Computed values

When the reaction [C2H3O2]* + TiCl4 → Cl* + [C2H3O2]TiCl3* at a full inhibitor layer of acetic acid (bound by AcOH → C2H3O2* + ½ H2; 7.6 per nm²) on clean (0001) facet of Ru (slab cell with a surface area of 1.57 nm²) is calculated with r2SCAN+rVV10, the reacting Ti-O distance at the transition state is 1.86 Å, the reacting Ti-Cl distance at the transition state is 2.86 Å and the reacting Cl-Ru distance at the transition state is 3.58 Å.